We ran DFT (r2SCAN) on a neutral Ni vacancy in Pd4NiAlP [P4/mmm] (28-atom cell) and found that its average nearest-neighbor outward relaxation at the defect site is -0.003 angstrom and its largest displacement magnitude among host-lattice atoms is 0.079 angstrom.
When a neutral I-on-Cl antisite defect in NbCl2I2 [No. 71] (40-atom cell) is calculated with r2SCAN+D3(BJ), the average nearest-neighbor outward relaxation at the defect site is 0.112 angstrom and the largest displacement magnitude among host-lattice atoms is 0.114 angstrom.
We ran DFT (r2SCAN) on a neutral Ru vacancy (next to 1 Pt, 5 Ru and 7 Ta) in Ta5Ru6Pt [C2/m] (24-atom cell) and found that its average nearest-neighbor outward relaxation at the defect site is -0.033 angstrom and its largest displacement magnitude among host-lattice atoms is 0.187 angstrom.
We ran DFT (r2SCAN) on a neutral Zn vacancy (8-fold site) in Sr3YZn4 [P4/mmm] (32-atom cell) and found that its average nearest-neighbor outward relaxation at the defect site is 0.026 angstrom and its largest displacement magnitude among host-lattice atoms is 0.062 angstrom.
We ran DFT (r2SCAN) on a neutral Mn-on-Hf antisite in Hf2Mn3Fe [R-3m] (24-atom cell) and found that its average nearest-neighbor outward relaxation at the defect site is -0.035 angstrom and its largest displacement magnitude among host-lattice atoms is 0.080 angstrom.
We ran DFT (r2SCAN) on a neutral Y vacancy (next to 12 Mg and 4 Y) in CaMg8Y3 [P3m1] (36-atom cell) and found that its average nearest-neighbor outward relaxation at the defect site is 0.015 angstrom and its largest displacement magnitude among host-lattice atoms is 0.089 angstrom.
When a neutral Hf-site vacancy (site 1 of 2) in NbTa2Hf3C6 [No. 2] (24-atom cell) is calculated with DFT (r2SCAN), the average nearest-neighbor outward relaxation at the defect site is 0.065 angstrom and the largest displacement magnitude among host-lattice atoms is 0.071 angstrom.
We ran DFT (r2SCAN) on a neutral Al-on-Rh antisite (site 1 of 3) in La2Rh4Ga3Al [P-4m2] (30-atom cell) and found that its average nearest-neighbor outward relaxation at the defect site is 0.066 angstrom and its largest displacement magnitude among host-lattice atoms is 0.163 angstrom.
When a neutral Se-site vacancy (site 4 of 5) in Pb2Se5 [No. 1] (35-atom cell) is calculated with hybrid DFT (HSE06), the average nearest-neighbor outward relaxation at the defect site is 0.468 angstrom and the largest displacement magnitude among host-lattice atoms is 0.644 angstrom.
We ran DFT (r2SCAN) on a neutral Ti vacancy (site 1 of 4) in Ti8CN3 [P-4m2] (24-atom cell) and found that its average nearest-neighbor outward relaxation at the defect site is 0.042 angstrom and its largest displacement magnitude among host-lattice atoms is 0.147 angstrom.
When a neutral Ni-on-Ir antisite in Ti3Ir2NiInAl2 [Amm2] (27-atom cell) is calculated with DFT (r2SCAN), the average nearest-neighbor outward relaxation at the defect site is -0.020 angstrom and the largest displacement magnitude among host-lattice atoms is 0.089 angstrom.
When a neutral S-site vacancy (site 6 of 8) in ordered Hf0.5Zr0.25Ti0.25S2 [No. 156] (36-atom cell) is calculated with r2SCAN+D3(BJ), the average nearest-neighbor outward relaxation at the defect site is 0.374 angstrom and the largest displacement magnitude among host-lattice atoms is 0.394 angstrom.
We ran DFT (r2SCAN) on a neutral Te-site vacancy (site 3 of 3) in ordered Pb2CdSe1.5Te1.5 [No. 8] (36-atom cell) and found that its average nearest-neighbor outward relaxation at the defect site is -0.131 angstrom and its largest displacement magnitude among host-lattice atoms is 0.443 angstrom.
When a neutral N-site vacancy (site 1 of 2) in CuK3C4N4 [No. 161] (24-atom cell) is calculated with hybrid DFT (HSE06), the average nearest-neighbor outward relaxation at the defect site is -0.174 angstrom and the largest displacement magnitude among host-lattice atoms is 0.178 angstrom.
We ran DFT (r2SCAN) on a neutral Hf-on-Pt antisite defect in Pd2PtHf [No. 123] (32-atom cell) and found that its average nearest-neighbor outward relaxation at the defect site is 0.037 angstrom and its largest displacement magnitude among host-lattice atoms is 0.135 angstrom.
We ran DFT (r2SCAN) on a neutral Cs vacancy in Cs2PtH4 [P42/mnm] (28-atom cell) and found that its average nearest-neighbor outward relaxation at the defect site is 0.155 angstrom and its largest displacement magnitude among host-lattice atoms is 0.352 angstrom.
We ran DFT (r2SCAN) on a neutral F-site vacancy in LiF (lithium fluoride) (32-atom cell) and found that its average nearest-neighbor outward relaxation at the defect site is 0.030 angstrom and its largest displacement magnitude among host-lattice atoms is 0.030 angstrom.
When a neutral Ca-site vacancy (site 1 of 3) in Ag6Ca5Sr [No. 10] (24-atom cell) is calculated with DFT (r2SCAN), the average nearest-neighbor outward relaxation at the defect site is 0.568 angstrom and the largest displacement magnitude among host-lattice atoms is 1.274 angstrom.
We ran DFT (r2SCAN) on a neutral Ti-site vacancy in SnTi2Ba3O9 [No. 164] (30-atom cell) and found that its average nearest-neighbor outward relaxation at the defect site is 0.208 angstrom and its largest displacement magnitude among host-lattice atoms is 0.297 angstrom.
When a neutral N-site vacancy (site 5 of 5) in WNb5CN5 [No. 8] (36-atom cell) is calculated with DFT (r2SCAN), the average nearest-neighbor outward relaxation at the defect site is 0.001 angstrom and the largest displacement magnitude among host-lattice atoms is 0.031 angstrom.
When a neutral Al-on-P antisite (site 3 of 3) in Ga6AlP3As4 [Imm2] (28-atom cell) is calculated with DFT-PBEsol, the average nearest-neighbor outward relaxation at the defect site is 0.106 angstrom and the largest displacement magnitude among host-lattice atoms is 0.108 angstrom.
We ran DFT (r2SCAN) on a neutral Al-site vacancy in ordered Sc2CuGa0.5Al0.5 [No. 166] (32-atom cell) and found that its average nearest-neighbor outward relaxation at the defect site is 0.005 angstrom and its largest displacement magnitude among host-lattice atoms is 0.168 angstrom.
We ran DFT (r2SCAN) on a neutral Ag vacancy in NbAgIn2 [P4/mmm] (32-atom cell) and found that its average nearest-neighbor outward relaxation at the defect site is -0.033 angstrom and its largest displacement magnitude among host-lattice atoms is 0.074 angstrom.
We ran DFT (r2SCAN) on a neutral As vacancy (site 3 of 3) in Y6PAs5 [C2/m] (36-atom cell) and found that its average nearest-neighbor outward relaxation at the defect site is 0.053 angstrom and its largest displacement magnitude among host-lattice atoms is 0.057 angstrom.